Calculated properties

Pt₃Ge(112)/NiSi₂(110)
functional: r²SCAN+rVV10
work of separation (WoS): 3.41 J/m^2
shortest interatomic distance across the interface: 2.29 Å
work function difference (film minus the substrate): 0.623 eV

RbCl(100)/hexagonal MoTe₂(0001)
functional: r²SCAN+rVV10
work of separation (WoS): 0.212 J/m^2
shortest interatomic distance across the interface: 3.74 Å
interfacial dipole shift: -0.294 eV

Ta(100)/Ca₃PN(100), lattice match 2
functional: r²SCAN+rVV10
shortest interatomic distance across the interface: 1.90 Å
interfacial dipole shift: 1.67 eV

ZnTe/AlAsSb (Sb fraction 0.6875) interface (substrate: InAs(110))
functional: HSE06 + SOC
valence band offset Ev(first layer) − Ev(second layer): -0.311 eV
computed Eg(first layer): 1.99 eV
computed Eg(second layer): 1.48 eV

TaSi2 on SiGe(110)
functional: DFT (r2SCAN)
interfacial energy γ: 1.61 J/m^2

P4/nmm LaCuOSe(102) on F-43m InP(110)
functional: r²SCAN+rVV10
work of separation (WoS): 0.807 J/m^2
shortest interatomic distance across the interface: 2.22 Å
interfacial dipole shift: -0.933 eV

Si/SiGe (Ge fraction 0.5) interface (substrate: Si₀.₂₅Ge₀.₇₅(001))
functional: HSE06 + SOC
conduction band offset Ec(second layer) − Ec(first layer): 0.438 eV
valence band offset Ev(first layer) − Ev(second layer): -0.240 eV
computed Eg(first layer): 0.627 eV
computed Eg(second layer): 0.826 eV
experiment: the interface of Si with Si0.5Ge0.5: conduction band offset = 60 meV (in size, film, 298 K, superlattice layers thicker than critical thickness, approximate, I-V transport), valence band offset = 360 meV (Si0.5Ge0.5's edge is the higher, film, strained, on unstrained Si (y = 0), error 60 meV, in situ x-ray photoemission)

F-43m InSb(100) on P21/c HfO2(11-1)
functional: r²SCAN+rVV10
work of separation (WoS): 0.535 J/m^2
shortest interatomic distance across the interface: 2.26 Å
interfacial dipole shift: 0.487 eV

Pnma TiSi(110) on P21/m HfSe3(10-1), fit 2
functional: r²SCAN+rVV10
shortest interatomic distance across the interface: 2.31 Å
interfacial dipole shift: -0.966 eV

amorphous Si₀.₆Zn₀.₄O₁.₆ on a GaN substrate
functional: dielectric-dependent PBE0
remark: a learned potential made the glass
computed Eg of the dielectric: 7.02 eV

Fm-3m Al(111) on P63/mmc MoSe2(0001)
functional: r²SCAN+rVV10 with HSE06 band edges
remark: this method failed a lab check: a barrier's change between two metals on one substrate
n-SBH: 0.552 eV
p-SBH: 0.850 eV

AlInN₂(010) [wurtzite (10-10)] covered by HoN(100)
functional: r²SCAN+rVV10 with HSE06 band edges
remark: 4f levels left out
valence band offset Ev(film) − Ev(substrate): 1.23 eV
conduction band offset Ec(film) − Ec(substrate): -0.452 eV

AlN(101̄0)/MgO(100)
functional: r²SCAN+rVV10
work of separation (WoS): 1.42 J/m^2
shortest interatomic distance across the interface: 1.86 Å
interfacial dipole shift: 1.77 eV

cubic NbN(100)/CaB₂O₄(101)
functional: r²SCAN+rVV10
remark: this method failed a lab check: work of separation
work of separation (WoS): 1.10 J/m^2

SnSe₂(0001) covered by ZnSe(111)A
functional: r²SCAN+rVV10 with HSE06 band edges
valence band offset Ev(film) − Ev(substrate): 0.650 eV
conduction band offset Ec(film) − Ec(substrate): 1.72 eV

CdSe(101̄0) covered by CoSi₂
functional: DFT (r2SCAN)
interfacial energy γ: 1.71 J/m^2

rock salt-structured TiC(001) with a NiAl(110) overlayer
functional: r²SCAN+rVV10
interfacial cleavage energy: 2.33 J/m^2
work of adhesion (capped at twice the metal surface energy): 2.33 J/m^2
contact angle θ: 80.5 °
interlayer distance at the interface: 1.97 Å

Co₂FeAl(110)/GaAs(110)
functional: r²SCAN+rVV10
shortest interatomic distance across the interface: 2.29 Å
interfacial dipole shift: 0.620 eV

tetragonal GeO₂(110) covered by SrS(100), lattice match 2
functional: r²SCAN+rVV10 with HSE06 band edges
valence band offset Ev(film) − Ev(substrate): 3.13 eV
conduction band offset Ec(film) − Ec(substrate): 2.80 eV

CuInO₂(011̄2) covered by hexagonal GaN(101̄0)
functional: r²SCAN+rVV10 with HSE06 band edges
valence band offset Ev(film) − Ev(substrate): -0.706 eV
conduction band offset Ec(film) − Ec(substrate): 0.806 eV

rhombohedral Ga₂O₃(101̄1) covered by MgTe(101̄0)
functional: r²SCAN+rVV10 with HSE06 band edges
valence band offset Ev(film) − Ev(substrate): 3.20 eV
conduction band offset Ec(film) − Ec(substrate): 1.68 eV

PtSb(101̄0)/CuS₂(100), lattice match 2
functional: r²SCAN+rVV10
work of separation (WoS): 0.719 J/m^2
shortest interatomic distance across the interface: 2.59 Å
work function difference (film minus the substrate): -0.607 eV

SiC(110) (F4̄3m)/rhombohedral LaAlO₃(112̄0)
functional: r²SCAN+rVV10
work of separation (WoS): 3.23 J/m^2
shortest interatomic distance across the interface: 1.68 Å
interfacial dipole shift: 1.95 eV

GdScO₃(001) covered by BaO(100)
functional: r²SCAN+rVV10 with HSE06 band edges
remark: 4f levels left out
valence band offset Ev(film) − Ev(substrate): 0.650 eV
conduction band offset Ec(film) − Ec(substrate): -2.41 eV

PtSTe/WTe₂ bilayer
functional: r²SCAN+rVV10 with HSE06 band edges
conduction band offset Ec(top layer) − Ec(bottom layer): -0.149 eV

tricobalt carbide [Pnma, No. 62]
functional: DFT (r2SCAN)
volume per atom: 9.0 A^3/atom

I41md NbAs(101) on R-3m B6P(01-12)
functional: r²SCAN+rVV10
shortest interatomic distance across the interface: 2.05 Å
interfacial dipole shift: 0.0375 eV

aluminum fluoride oxide [Pnma, No. 62]
functional: GW (G0W0 from r²SCAN)
computed energy gap: 9.40 eV

Fm-3m Au(111) on Pna21 CdP2(100), fit 2
functional: r²SCAN+rVV10
remark: this method failed a lab check: work of separation
work of separation (WoS): 1.23 J/m^2

Ag(111)/CaCO₃(101̄1) interface
functional: r²SCAN+rVV10 with HSE06 band edges
remark: this method failed a lab check: a barrier's change between two metals on one substrate
n-SBH: 3.60 eV
p-SBH: 3.53 eV

Ca₂Ge(001)/KI(100)
functional: r²SCAN+rVV10
work of separation (WoS): 0.384 J/m^2
shortest interatomic distance across the interface: 3.21 Å
interfacial dipole shift: 0.893 eV

MnTe(112̄0)/AlAs(110), lattice match 3
functional: r²SCAN+rVV10
work of separation (WoS): 0.535 J/m^2
shortest interatomic distance across the interface: 2.62 Å
interfacial dipole shift: -0.0843 eV